Computed values

compound	space group	theory	cell volume per atom [Å³/atom]
ordered Cd₀.₅Mg₀.₅Se	Cmc2₁, orthorhombic	DFT-PBEsol	25.3
BaMgC₂N₄	R3̄m, rhombohedral	DFT-PBEsol	15.0